clinopyroxene magnesium metagermanate, Mo_Ge defect, 1 out of 8
functional: HISS
remark: doubtful: the result may have an error that comes from the set-up or the analysis
largest spin moment on one atom: 1.071 μB

Ba6Ni5O15 (space group R32)
functional: PBEsol
largest spin moment on one atom: 1.482 μB

GdNiO3 (space group Pnma), S substituting for O (4-fold site), 1 in 24
functional: HSE06
largest spin moment on one atom: 6.948 μB

monoclinic calcium manganese bismuth oxide (Ca₂MnBiO₆) (space group C2/m), (010) facet, 5.6 Å thin film
functional: LDA
remark: not the ground state
largest spin moment on one atom: 1.896 μB